Simulation summary

1. Cs4NF in C2/m: PBE heat of formation -0.55 eV atom⁻¹
2. HfMoN₂ in P6̄m2, #187: PBE heat of formation -0.84 eV atom⁻¹
3. WMoIrCo2Cu3 in Pm: PET-OMat-S (machine-learned potential) heat of formation 0.14 eV atom⁻¹
4. Si4Ge3C in P-43m: r²SCAN (remark: doubtful: it includes the strain energy of another functional's geometry) heat of formation 0.22 eV atom⁻¹